Relaxed structures from a DFT study of the reaction AlH(CH3)2* → AlH(CH3)* + CH3* on Al-terminated γ-TiAl(110) precovered with 10.2 CH3 per nm²

They can include metastable forms and reference structures, such as a clean host or a free molecule. Learned potentials proposed many of the starting structures, and made any amorphous part.

A slab (Al48C14H42Ti36), relaxed in rev-vdW-DF2 with the first 48 atoms held:
140
Lattice="12.1905 0 0 -4.0635 11.2331 0 0 0 27.5" pbc="T T F"
Al 0 1.404 6
Al 4.064 1.404 6
Al 8.127 1.404 6
Al 0 4.212 6
Al 4.064 4.212 6
Al 8.127 4.212 6
Al 0 7.021 6
Al 4.064 7.021 6
Al 8.127 7.021 6
Al 0 9.829 6
Al 4.064 9.829 6
Al 8.127 9.829 6
Ti 2.032 0 7.404
Ti 6.095 0 7.404
Ti 10.159 0 7.404
Ti 2.032 2.808 7.404
Ti 6.095 2.808 7.404
Ti 10.159 2.808 7.404
Ti -2.032 5.617 7.404
Ti 2.032 5.617 7.404
Ti 6.095 5.617 7.404
Ti -2.032 8.425 7.404
Ti 2.032 8.425 7.404
Ti 6.095 8.425 7.404
Al 0 1.404 8.808
Al 4.064 1.404 8.808
Al 8.127 1.404 8.808
Al 0 4.212 8.808
Al 4.064 4.212 8.808
Al 8.127 4.212 8.808
Al 0 7.021 8.808
Al 4.064 7.021 8.808
Al 8.127 7.021 8.808
Al 0 9.829 8.808
Al 4.064 9.829 8.808
Al 8.127 9.829 8.808
Ti 2.032 0 10.212
Ti 6.095 0 10.212
Ti 10.159 0 10.212
Ti 2.032 2.808 10.212
Ti 6.095 2.808 10.212
Ti 10.159 2.808 10.212
Ti -2.032 5.617 10.212
Ti 2.032 5.617 10.212
Ti 6.095 5.617 10.212
Ti -2.032 8.425 10.212
Ti 2.032 8.425 10.212
Ti 6.095 8.425 10.212
Al 8.125 1.415 11.594
Al 8.126 4.222 11.588
Al 0.003 7.005 11.58
Al 4.055 7.007 11.634
Al 8.127 7.04 11.568
Al 4.055 9.82 11.617
Al 0.015 9.853 11.643
Al -0.015 1.415 11.665
Al 4.092 1.387 11.699
Al -0.017 4.223 11.691
Al 4.08 4.183 11.655
Al 8.127 9.833 11.676
Ti 6.127 5.573 12.932
Ti 10.095 0.047 12.963
Ti 2.036 2.786 13.011
Ti 10.052 2.871 13.037
Ti 2.048 5.638 12.964
Ti 2.016 8.435 12.971
Ti 6.053 8.416 12.952
Ti -2.022 11.19 13.026
Ti 6.186 0.007 13.056
Ti 6.209 2.762 13.074
Ti 10.075 5.632 13.068
Ti -1.972 8.429 13.076
Al -0.001 6.972 14.211
Al 8.044 7.077 14.193
Al -0.105 1.399 14.513
Al 4.116 4.192 14.504
Al 4.136 9.796 14.551
Al 8.338 1.399 14.749
Al 0.142 9.697 14.7
H 5.434 0.455 14.821
H 5.471 2.297 14.842
H 10.77 3.289 14.812
C 10.111 4.234 14.839
Al 7.927 4.35 14.775
H -1.357 5.138 14.82
H 2.756 6.195 14.774
C 1.986 7.051 14.818
H 2.585 8.046 14.794
H -2.634 8.831 14.849
C -2.01 9.823 14.831
H -2.767 10.699 14.766
C 6.148 1.365 14.866
Al 7.063 9.723 14.998
Al 1.168 4.06 15.069
Al 5.352 7.124 15.117
Al 2.771 1.62 15.162
H 6.374 1.344 15.946
H 9.886 4.238 15.917
H 1.737 7.037 15.893
H -1.816 9.874 15.912
C -0.241 1.46 16.539
C 4.203 4.09 16.529
C 3.704 9.82 16.529
C 8.687 1.621 16.726
C 0.419 9.387 16.682
H 4.757 3.188 16.828
C 7.728 4.689 16.761
H 2.98 10.617 16.751
H 11.188 0.751 16.878
H 9.439 2.395 16.917
H -0.576 2.454 16.865
C 0.731 4.665 16.922
H 4.756 4.939 16.928
H 1.226 8.671 16.877
H 3.257 8.875 16.859
C 7.673 9.512 16.892
H 3.235 4.065 17.049
H -0.316 4.989 17.037
H 7.817 5.772 16.955
H 9.086 0.691 17.15
H 0.684 1.237 17.086
C 3.135 1.173 17.063
H 6.751 4.367 17.145
C 5.169 7.134 17.096
H 7.916 8.457 17.106
H -0.494 8.972 17.145
H -3.642 10.123 17.147
H 1.37 5.511 17.221
H 4.588 9.995 17.157
H 0.683 10.293 17.245
H 4.21 1.114 17.285
H 7.791 1.887 17.31
H 2.683 0.218 17.369
H 8.492 4.194 17.377
H 4.146 6.909 17.436
H 5.43 8.126 17.479
H 5.848 6.41 17.566
H 6.869 9.806 17.585
H 2.717 1.962 17.706
H 0.903 3.862 17.655
